First-principles data

- 4H-SiC in P63mc, Si on C's site next to Ti on Si's site, 4H polytype, charge +3, spin 1/2, on the quasi-cubic site of C and the quasi-cubic site of Si, about Cs symmetry, nucleus: Si with 3 C at 1.87 to 1.91 Å, 2.65 Å from the atom with the most spin, mean of 2 alike: DD-PBE0 on HSE06 geometries (remark: the ground state is unsure) spin density integrated over the atom's Voronoi cell 0.104 electrons
- the reaction Hf(CH3O)(MeCp)2(NH)* + H* → Hf(MeCp)2(NH)* + CH3OH* on Hf/N-terminated HfN(100): harmonic transition-state theory on rev-vdW-DF2 (remark: this method missed its lab check on barriers; a much lower path may exist; only an estimate, as no saddle converged) log10 of the forward rate coefficient in s⁻¹ per surface site at 200 °C, for unit coverages of the reactants -18.0, log10 of the forward rate coefficient in s⁻¹ per surface site at 300 °C, for unit coverages of the reactants -12.5, log10 of the forward rate coefficient in s⁻¹ per surface site at 400 °C, for unit coverages of the reactants -8.7
- HfZrO₄ (hafnium zirconium oxide) in Pc, C replacing O next to Si replacing Hf, polar orthorhombic phase, Hf and Zr in alternate (001) planes, charge +1, spin 1/2, on the O site with 2 Hf and 1 Zr at a mean 2.11 Å, about C1 symmetry, nucleus: O with 1 C at 1.44 Å, 1 Hf at 2.13 Å and 2 Zr at 2.26 to 2.87 Å, 1.44 Å from the atom with the most spin: HSE06 Fermi contact hyperfine coupling a_iso of ¹⁷O -6.79 MHz, electron–nuclear dipolar coupling constant T for ¹⁷O (A∥ = A_iso + 2T) -13.2 MHz, ¹⁷O NQCC -7.69 MHz, EFG asymmetry (Vxx − Vyy)/Vzz 0.69, spin density integrated over the atom's Voronoi cell 0.076 electrons, s-orbital spin population in the atom's PAW sphere 0.001 electrons
- pristine AlN(101̄0), ordered monolayer of the thiol C11H25NS (R-SH → RS* + H*, R = 11-aminoundecyl, H* on a surface anion), 3.24 molecules/nm², 1 per cell: rev-vdW-DF2 (remark: this kind of calculation missed its lab check; such changes were mostly too negative) coating-induced vacuum level shift without band bending -1.82 eV
- cubic MgO (magnesium oxide) in Fm3̄m, F replacing O next to Ga replacing Mg, charge +1, spin 1/2, about C4v symmetry, nucleus: O with 1 Ga at 1.94 Å and 5 Mg at 2.15 Å, 1.94 Å from the atom with the most spin: r²SCAN on HSE06 geometries (remark: this charge is never the stable one; in a test radical the isotropic part was over 25% off the all-electron value) Fermi contact hyperfine coupling a_iso of ¹⁷O -27.8 MHz, electron–nuclear dipolar coupling constant T for ¹⁷O (A∥ = A_iso + 2T) -3.53 MHz
- reaction H₂* → 2 H* on Co/Si-terminated CoSi(100) precovered with 17.9 H per nm², periodic surface cell of 1.17 square nanometres: harmonic transition-state theory on optB88-vdW//rev-vdW-DF2 (remark: the same calculation in rev-vdW-DF2 missed its lab check on clean surfaces' barriers; getting through the layer probably has a higher barrier) decadic logarithm of the forward rate coefficient in s⁻¹ at 200 °C 8.1, decadic logarithm of the forward rate coefficient in s⁻¹ at 300 °C 8.4, decadic logarithm of the forward rate coefficient in s⁻¹ at 400 °C 8.7, log10 of the backward rate constant in site⁻¹ s⁻¹ at 300 °C and unit coverages 13.0, base-10 logarithm of the reaction probability per incident gas molecule at 300 °C, if not blocked by the layer -3.2
- amorphous mixed oxide of indium, gallium and zinc in the atomic proportions 1:2:1, O atom (bonded to 3 Ga; 3.13 Å from the defect) at an O vacancy (charge 0; the missing O was bonded to 1 In, 1 Ga and 1 Zn; nearest metals In at 1.3 Å, Ga at 1.7 Å, Zn at 3.2 Å, In at 3.4 Å and Zn at 3.5 Å): r2SCAN (remark: such values missed their lab check; a learned potential made the glass; includes a lasting rearrangement of the glass) ¹⁷O QCC (C_Q) 5.45 MHz, electric-field-gradient (EFG) asymmetry η 0.44
- AlN (wurtzite), Li content 8.33% and Ta content 8.33% of cation sites, zero stress, one Al₄₀Li₄Ta₄N₄₈ special quasirandom structure (SQS): r²SCAN+rVV10 average QTAIM atomic charge of Li 0.88 e
- interstitial F near the interface of amorphous HfO2 on amorphous InGaZn4O7, 4.6 Å into the amorphous HfO2 from interface 1, bonded to 2 Hf at charge +1, bonded to 3 Hf at charge -1: HISS (remark: one site in one model; a metastable level in HSE06; includes a wider rearrangement of the stack; the same calculation in HSE06 missed its lab check) E(0/-1) − EV, with EV of amorphous InGaZn₄O₇ 1.76 eV
- amorphous In-Zn-O with In:Zn = 5:1, O atom (bonded to 4 In; 2.86 Å from the defect) at an O vacancy holding two H (charge 0; as two H on metals; the missing O was bonded to 2 In and 1 Zn; nearest metals Zn at 2.0 Å, In at 2.2 Å, In at 2.5 Å, Zn at 2.7 Å and In at 3.5 Å): r2SCAN (remark: not checked against measurements; a learned potential made the glass; includes a lasting rearrangement of the glass; with the core hole its sign may differ) initial-state O 1s core-level shift (CLS) from the mean O binding energy in the defect-free film 0.03 eV, change in the atom's initial-state O 1s binding energy on introducing the defect 0.00 eV
- Mo(CH₂CHCH₂)₄ adsorbed on CO-precovered Mo(110) with 9.1 CO per nm², periodic surface cell of 1.75 square nanometres: RPBE//rev-vdW-DF2 (remark: the same calculation in rev-vdW-DF2 missed its lab check on clean surfaces; includes a transfer of charge that depends on the cell, and is probably overstated; it binds differently on the clean surface) ΔE_ads relative to the clean surface (positive = weaker adsorption) 0.17 eV
- tetragonal Ti₂CN in I4₁/amd, vacancy-mediated Mn diffusion, ordered compound, not a random alloy, X_Ti–V_Ti pair (X = migrating atom): RPBE on r²SCAN geometries (remark: the same calculation in r2SCAN missed its lab check) activation energy for diffusion with a frozen-in vacancy concentration 3.40 eV
- a single F adatom on Al(110): transition-state theory on r²SCAN+rVV10 (remark: this method missed its lab check on barriers) Γ_hop per path in the easiest direction at 25 °C 2.3e+08 s⁻¹, Γ_hop per path in the easiest direction at 100 °C 1.5e+09 s⁻¹, Γ_hop per path in the easiest direction at 250 °C 1.3e+10 s⁻¹, Γ_hop per path in the easiest direction at 400 °C 4.2e+10 s⁻¹
- the reaction N2H4* → 2 NH2* on Ru(10-15) precovered with 5.9 C2H5 per nm², 1.35 nm² cell: harmonic transition-state theory on RPBE//rev-vdW-DF2 (remark: the layer has a lower arrangement that the search missed; the layer rearranges into a higher form than its reference, and a lower one may exist; the search may have missed a lower arrangement of the layer; the reactant is unbound in this method, so this means little) decadic logarithm of the forward rate coefficient in s⁻¹ at 200 °C 5.2, decadic logarithm of the forward rate coefficient in s⁻¹ at 300 °C 6.5, decadic logarithm of the forward rate coefficient in s⁻¹ at 400 °C 7.4
- Mg/Ta co-doped tetragonal HfO₂ (P42/nmc) with 6.25% Mg and 12.5% Ta on the cation sites, zero stress, one Hf₂₆Ta₄Mg₂O₆₄ special quasirandom structure (SQS): r²SCAN+rVV10 (remark: this method missed its lab check; the tetragonal cell is distorted, and is tetragonal only on average) relative energy (polar Pca2_1 phase = 0) 57.2 meV per formula unit
- gas-phase protolysis Pt(CH3)3Cp + HBr → Pt(CH3)3Br + CpH: ωB97X-D3(BJ) activation entropy at 298 K and 1 bar relative to the separated reactants on the singlet surface -153.5 J/(mol K), ZPE contribution to ΔH‡ relative to the separated reactants on the singlet surface 2.7 kJ/mol
- NbCl₅* on Si-terminated NbSi₂(101̄2) precovered by N(CH₃)₂* at 3.3 nm⁻², periodic surface cell of 1.53 square nanometres: r²SCAN+rVV10//rev-vdW-DF2 (remark: the same calculation in rev-vdW-DF2 missed its lab check on clean surfaces; the layer rearranges into a higher form than its reference, and a lower one may exist; it may split as it lands; the search may have missed a lower arrangement of the layer) ΔE_ads relative to the clean surface (positive = weaker adsorption) 0.98 eV
- cubic HfC (hafnium carbide) in Fm3̄m, one F atom captured by the C monovacancy, F adjacent to 6 Hf: r2SCAN (remark: not checked against measurements) ZPE-uncorrected E_bind(F_i–vacancy) with attraction taken as positive 4.98 eV, ZPE-corrected binding energy of interstitial fluorine to the vacancy (positive for attraction) 4.98 eV
- monoclinic ZrO₂ in P2₁/c, Pb replacing Zr, charge -1, spin 1/2, about C1 symmetry, nucleus: O with 2 Zr at 1.99 to 2.10 Å and 1 Pb at 2.17 Å, 2.17 Å from the atom with the most spin: r²SCAN on HSE06 geometries (remark: this charge is never the stable one; in a test radical the isotropic part was over 25% off the all-electron value) Fermi contact hyperfine coupling a_iso of ¹⁷O -60.2 MHz, electron–nuclear dipolar coupling constant T for ¹⁷O (A∥ = A_iso + 2T) -16.3 MHz
- zinc-blende ZnSe in F-43m, Sn on Zn's site, net spin 1 μB at charge +1 and 0 μB at charge 0: r2SCAN (remark: such energies were too low in their lab check) vertical emission energy for radiative capture of an electron by the defect in charge state +1 0.37 eV, vertical photoionization energy for electron emission from charge state 0 1.12 eV, vertical photoluminescence energy for hole capture at charge 0 0.76 eV, vertical hole photoionization energy of the defect in charge state +1 1.51 eV
- T-phase (P4mm) BaTiO₃ (001) layer between two grounded Pt (001) contacts, BaO-terminated film of 17 cation planes under -3% biaxial strain, fcc Pt electrodes coherently strained to the film, sharp interfaces, monodomain: r²SCAN+rVV10 (remark: not checked against measurements) zero-field P⊥ of the film-center structure 54.5 μC/cm2, electric displacement at the centre of the film 54.9 μC/cm2, mid-film strain along the film normal, referenced to bulk with identical in-plane lattice constants 0.4 %, mean cation–anion relative polar displacement along the plane normal in the bulk 0.24 angstrom
- gaseous SiCl3(OAc), name: (acetato)trichlorosilane: G0W0@ωB97X-D3(BJ)//ωB97X-D3(BJ) binding energy of the occupied level numbered 1 from the HOMO, degenerate sets counted once 11.3 eV, binding energy of the occupied level numbered 2 from the HOMO, degenerate sets counted once 12.0 eV, binding energy of the occupied level numbered 3 from the HOMO, degenerate sets counted once 12.2 eV, binding energy of the occupied level numbered 4 from the HOMO, degenerate sets counted once 12.3 eV, binding energy of the occupied level numbered 5 from the HOMO, degenerate sets counted once 12.8 eV, binding energy of the occupied level numbered 6 from the HOMO, degenerate sets counted once 13.0 eV
- clean wz-ZnO(101̄0) surface, ordered monolayer of the thiol C12H23F3S (R-SH → RS* + H*, R = 12,12,12-trifluorododecyl, H* on a surface anion), 3.98 molecules/nm², 2 per cell: rev-vdW-DF2 (remark: not checked against measurements) average reaction energy per adsorbate (uncoated surface and gas as reference, negative = favourable) -2.78 eV, SAM formation energy per area vs the unfunctionalized surface and gas-phase precursor (favorable when negative) -11.1 eV/nm²
- bare GaAs(110), surface As atom (bonded to 3 Ga, and to Ti of the adsorbate; 0.2 Å below the adsorbate-free surface's top heavy atom) beside intact adsorbed Ti(NMe2)4, coverage 0.74 per nm²: HSE06 ΔSCF on r²SCAN+rVV10 geometries (remark: its lab check passed, but had no case like this; its calibration, in a metal, may not carry over) As 3d5/2 binding energy (referenced to the vacuum level of the adsorbate-free surface, calibrated to one measured line) 45.26 eV